Formula  Case  Theory  Wiberg bond index (WBI) for the In-P bond to the departing group  IAO charge on the leaving P [e]
fourth intermediate in the aqueous oxidation of the In-P bond of In(OH)2(H2O)-PH2 (a cluster model of InP) by H2O2  3 further explicit waters, etchant at 1 mol/L, multistep oxidation; at this point: with the bond whole and a new group other than water on the metal after the oxidant has split  ωB97M-V/SMD//B3LYP-D4  0.58  0.77